First-principles data

crystal	case	functional	remark	defect-induced initial-state O 1s core-level shift for one atom 2.2 Å from the defect center [eV]	defect-induced initial-state O 1s binding-energy shift for one atom 2.4 Å from the defect center (lower-valued of 2 site types at that distance) [eV]	defect-induced initial-state O 1s binding-energy shift for one atom 2.4 Å from the defect center (higher-valued of 2 site types at that distance) [eV]	defect-induced initial-state O 1s core-level shift for one atom 2.5 Å from the defect center [eV]	defect-induced initial-state O 1s core-level shift for one atom 2.6 Å from the defect center [eV]	defect-induced initial-state O 1s core-level shift for one atom 2.8 Å from the defect center [eV]
m-HfO2(010) between two W(110) contacts (5.6 extra O/nm²)	La on Hf's site (2.7 Å into the monoclinic HfO2(010) from the electrode's outer plane; nearest its centre are La at 0.0 Å, O at 2.2 Å and O at 2.4 Å) in a stack	PBEsol on r²SCAN geometries	atoms' shifts narrowly missed their lab check; one small model of the interface; includes a wider rearrangement of the stack; atoms move off their sites	-0.24	-0.29	-0.22	-0.13	0.09	-0.63